Simulation summary

formula  space group  system  functional  remark  result
K2LiAlAs2  Ibam  temperature: 300  HSE06  -  largest eigenvalue of the κl tensor at 300 K (HSE06 + BTE) 4.32 W m⁻¹ K⁻¹; orientation-averaged phonon thermal conductivity at 300 K excluding phonon-isotope scattering (BTE with the HSE06 hybrid functional) 2.99 W m⁻¹ K⁻¹; four-phonon scattering rate normalized to the total rate for heat-carrying phonons at 300 K (BTE at the HSE06 level) 13.0 %; phonon mean free path at 50% cumulative lattice thermal conductivity at 300 K (BTE, HSE06) 19.0 nm; BTE-calculated a-axis lattice thermal conductivity κL at T = 300 K at the HSE06 level 3.18 W m⁻¹ K⁻¹; κ_lat along the b axis at 300 K from the phonon Boltzmann equation in HSE06 1.36 W m⁻¹ K⁻¹
ScIn3S6  R3  temperature: 300  HSE06  -  largest eigenvalue of the κl tensor at 300 K (HSE06 + BTE) 2.87 W m⁻¹ K⁻¹; orientation-averaged phonon thermal conductivity at 300 K excluding phonon-isotope scattering (BTE with the HSE06 hybrid functional) 2.58 W m⁻¹ K⁻¹; four-phonon scattering rate normalized to the total rate for heat-carrying phonons at 300 K (BTE at the HSE06 level) 7.0 %; phonon mean free path at 50% cumulative lattice thermal conductivity at 300 K (BTE, HSE06) 52.2 nm; BTE-calculated a-axis lattice thermal conductivity κL at T = 300 K at the HSE06 level 2.43 W m⁻¹ K⁻¹; κ_lat along the b axis at 300 K from the phonon Boltzmann equation in HSE06 2.43 W m⁻¹ K⁻¹
BaMo2O4(PO4)2  P21/c  temperature: 300  HSE06  -  largest eigenvalue of the κl tensor at 300 K (HSE06 + BTE) 3.06 W m⁻¹ K⁻¹; orientation-averaged phonon thermal conductivity at 300 K excluding phonon-isotope scattering (BTE with the HSE06 hybrid functional) 2.04 W m⁻¹ K⁻¹; four-phonon scattering rate normalized to the total rate for heat-carrying phonons at 300 K (BTE at the HSE06 level) 12.7 %; phonon mean free path at 50% cumulative lattice thermal conductivity at 300 K (BTE, HSE06) 10.2 nm; BTE-calculated a-axis lattice thermal conductivity κL at T = 300 K at the HSE06 level 3.00 W m⁻¹ K⁻¹; κ_lat along the b axis at 300 K from the phonon Boltzmann equation in HSE06 1.54 W m⁻¹ K⁻¹
stannite-type CuZn2InSe4  -  -  HSE06  -  largest eigenvalue of the κl tensor at 300 K (HSE06 + BTE) 8.06 W m⁻¹ K⁻¹; increase in lattice thermal conductivity on isotopic purification at 300 K (HSE06) 1.26 %
strontium gallium tantalate (Sr2GaTaO6)  I4/m  -  HSE06  -  largest eigenvalue of the κl tensor at 300 K (HSE06 + BTE) 4.66 W m⁻¹ K⁻¹
Cd2SiO5  Imm2  temperature: 300  HSE06  -  largest eigenvalue of the κl tensor at 300 K (HSE06 + BTE) 2.77 W m⁻¹ K⁻¹; orientation-averaged phonon thermal conductivity at 300 K excluding phonon-isotope scattering (BTE with the HSE06 hybrid functional) 2.66 W m⁻¹ K⁻¹; four-phonon scattering rate normalized to the total rate for heat-carrying phonons at 300 K (BTE at the HSE06 level) 23.5 %; phonon mean free path at 50% cumulative lattice thermal conductivity at 300 K (BTE, HSE06) 52.7 nm; BTE-calculated a-axis lattice thermal conductivity κL at T = 300 K at the HSE06 level 2.77 W m⁻¹ K⁻¹; κ_lat along the b axis at 300 K from the phonon Boltzmann equation in HSE06 2.45 W m⁻¹ K⁻¹
Hg2SnSiAs4  I-4  temperature: 300  HSE06  without scattering by electrons, k-mesh untested  largest eigenvalue of the κl tensor at 300 K (HSE06 + BTE) 1.40 W m⁻¹ K⁻¹; orientation-averaged phonon thermal conductivity at 300 K excluding phonon-isotope scattering (BTE with the HSE06 hybrid functional) 1.36 W m⁻¹ K⁻¹; BTE-calculated a-axis lattice thermal conductivity κL at T = 300 K at the HSE06 level 1.40 W m⁻¹ K⁻¹; κ_lat along the b axis at 300 K from the phonon Boltzmann equation in HSE06 1.40 W m⁻¹ K⁻¹; κL,c (300 K, BTE, HSE06) 1.25 W m⁻¹ K⁻¹
MgGaF5  C2221  temperature: 300  HSE06  -  largest eigenvalue of the κl tensor at 300 K (HSE06 + BTE) 6.06 W m⁻¹ K⁻¹; orientation-averaged phonon thermal conductivity at 300 K excluding phonon-isotope scattering (BTE with the HSE06 hybrid functional) 5.29 W m⁻¹ K⁻¹; four-phonon scattering rate normalized to the total rate for heat-carrying phonons at 300 K (BTE at the HSE06 level) 5.2 %; phonon mean free path at 50% cumulative lattice thermal conductivity at 300 K (BTE, HSE06) 31.6 nm; BTE-calculated a-axis lattice thermal conductivity κL at T = 300 K at the HSE06 level 4.96 W m⁻¹ K⁻¹; κ_lat along the b axis at 300 K from the phonon Boltzmann equation in HSE06 4.81 W m⁻¹ K⁻¹
ZnInAsTe  R3m  -  HSE06  -  largest eigenvalue of the κl tensor at 300 K (HSE06 + BTE) 13.29 W m⁻¹ K⁻¹
CuIn2Se3I  Cm  -  HSE06  -  largest eigenvalue of the κl tensor at 300 K (HSE06 + BTE) 3.61 W m⁻¹ K⁻¹
CuMnTeO6  Pc  temperature: 300  HSE06  without scattering by spins  largest eigenvalue of the κl tensor at 300 K (HSE06 + BTE) 16.02 W m⁻¹ K⁻¹; orientation-averaged phonon thermal conductivity at 300 K excluding phonon-isotope scattering (BTE with the HSE06 hybrid functional) 13.11 W m⁻¹ K⁻¹; BTE-calculated a-axis lattice thermal conductivity κL at T = 300 K at the HSE06 level 12.47 W m⁻¹ K⁻¹; κ_lat along the b axis at 300 K from the phonon Boltzmann equation in HSE06 10.70 W m⁻¹ K⁻¹; κL,c (300 K, BTE, HSE06) 15.64 W m⁻¹ K⁻¹
perovskite scandium chromite  -  temperature: 300  HSE06  without scattering by spins  largest eigenvalue of the κl tensor at 300 K (HSE06 + BTE) 6.61 W m⁻¹ K⁻¹; orientation-averaged phonon thermal conductivity at 300 K excluding phonon-isotope scattering (BTE with the HSE06 hybrid functional) 5.68 W m⁻¹ K⁻¹; BTE-calculated a-axis lattice thermal conductivity κL at T = 300 K at the HSE06 level 6.61 W m⁻¹ K⁻¹; κ_lat along the b axis at 300 K from the phonon Boltzmann equation in HSE06 5.35 W m⁻¹ K⁻¹; κL,c (300 K, BTE, HSE06) 4.97 W m⁻¹ K⁻¹